Simulation summary

Task: estimate the r²SCAN+rVV10 with HSE06 band edges result for an InGaAs₂(001) [zincblende (100)]/Si(100) stack.
Answer: valence band lineup (InGaAs₂ measured from Si) -0.313 eV and conduction band lineup (InGaAs₂ measured from Si) -0.869 eV

Task: estimate the r²SCAN+rVV10 with HSE06 band edges result for Pbcn MgNb2O6(100) on I41/amd TiO2(101).
Answer: valence band lineup (MgNb₂O₆ measured from TiO₂) 0.211 eV and conduction band lineup (MgNb₂O₆ measured from TiO₂) 1.80 eV

Q: What does r²SCAN+rVV10 with HSE06 band edges give for a ZnSe(110)/BaHCl(001) stack?
A: The valence band lineup (ZnSe measured from BaHCl) is 0.483 eV and the conduction band lineup (ZnSe measured from BaHCl) is -1.61 eV.

Task: estimate the r²SCAN+rVV10 with HSE06 band edges result for Pn-3m Cu2O(110) on P4/nmm BaZrN2(001).
Answer: valence band lineup (Cu₂O measured from BaZrN₂) -0.361 eV and conduction band lineup (Cu₂O measured from BaZrN₂) -0.393 eV

Task: estimate the r²SCAN+rVV10 with HSE06 band edges result for a GaS(0001)/NaInSe₂(10-11) stack, coincidence cell 2.
Answer: valence band lineup (GaS measured from NaInSe₂) -0.665 eV and conduction band lineup (GaS measured from NaInSe₂) -0.169 eV

Q: What does r²SCAN+rVV10 with HSE06 band edges give for a Ca₂Si(011)/Cu₂GeS₃(010) stack?
A: The valence band lineup (Ca₂Si measured from Cu₂GeS₃) is 1.17 eV and the conduction band lineup (Ca₂Si measured from Cu₂GeS₃) is 0.615 eV.

Q: What does r²SCAN+rVV10 with HSE06 band edges give for a BaCl₂(001)/GaAs(111)B stack?
A: The valence band lineup (BaCl₂ measured from GaAs) is -3.57 eV and the conduction band lineup (BaCl₂ measured from GaAs) is 1.38 eV.

Q: What does r²SCAN+rVV10 with HSE06 band edges give for a BeTe(110)/MoSe₂(0001) stack, coincidence cell 2?
A: The valence band lineup (BeTe measured from MoSe₂) is -0.177 eV and the conduction band lineup (BeTe measured from MoSe₂) is 0.806 eV.